Simulation summary

CuTi2S4 in I41/amd, Ga substituting for Cu, 1 in 4 by PET-OMAD-S (machine-learned potential) => energy of substitution 0.1 eV
Li4SrB2O6 in P42/mnm by MACE-MPA-0+D3(BJ) (machine-learned potential) => average volume per atom 11 A^3/atom